According to hybrid DFT (HSE06), TiTa3C2 [No. 156] has an electronic density of states near the Fermi level (within about 0.2 eV) of 0.453 states/eV per atom. According to BLYP, TaTiSi [No. 63] has an electronic density of states near the Fermi level (within about 0.2 eV) of 0.850 states/eV per atom.